formula & symmetry & system & functional & result \\
\hline
rhodium copper oxide RhCuO3 & C2/m, no. 12 & - & r2SCAN & density 6.520 g/cm3; nearest-neighbor distance averaged over all atoms 1.925 Å; unit cell dimension a 5.233 Å; lattice constant b 8.811 Å; c-axis lattice parameter 5.252 Å; lattice angle β of the conventional cell 115.6 degrees \\
Ni2Pd8Ga & C2/m & - & PBEsol & density 11.36 g/cm3; nearest-neighbor distance averaged over all atoms 2.612 Å; unit cell dimension a 13.60 Å; lattice constant b 3.868 Å; c-axis lattice parameter 5.995 Å; lattice angle β of the conventional cell 105.6 degrees \\
ScInSeTe2 & R-3m & - & r2SCAN+D3(BJ) & density 5.758 g/cm3; nearest-neighbor distance averaged over all atoms 2.851 Å; unit cell dimension a 4.063 Å; c-axis lattice parameter 59.79 Å; average nearest-neighbor distance at the 6-coordinate In site 2.899 Å \\
Ga3Al5As8 & P1 & - & r2SCAN & density 4.289 g/cm3; nearest-neighbor distance averaged over all atoms 2.455 Å; unit cell dimension a 6.949 Å; lattice constant b 8.023 Å; c-axis lattice parameter 8.024 Å \\
intermetallic Pt4RhCu5 & C2/m, no. 12 & - & r2SCAN & density 14.87 g/cm3; nearest-neighbor distance averaged over all atoms 2.612 Å; unit cell dimension a 13.58 Å; lattice constant b 3.810 Å; c-axis lattice parameter 5.294 Å; lattice angle β of the conventional cell 101.6 degrees \\
Na2Nb2SeS5 & Cm, no. 8 & - & r2SCAN & density 3.921 g/cm3; nearest-neighbor distance averaged over all atoms 2.555 Å; unit cell dimension a 14.38 Å; lattice constant b 3.442 Å; c-axis lattice parameter 8.061 Å; lattice angle β of the conventional cell 90.61 degrees \\
AgF2H & R-3m, no. 166 & at 8 GPa & PBEsol & density 5.959 g/cm3; nearest-neighbor distance averaged over all atoms 1.443 Å; min. F–1NN distance 1.130 Å; longest F bond length in the first coordination shell 1.130 Å; ΔV/V0 -25.96 % \\
strontium iron niobium oxide Sr3FeNb2O9 & P-3m1, no. 164 & - & r2SCAN & density 5.591 g/cm3; nearest-neighbor distance averaged over all atoms 2.140 Å; unit cell dimension a 5.659 Å; c-axis lattice parameter 6.945 Å; average nearest-neighbor distance at the 12-coordinate Sr site 2.832 Å \\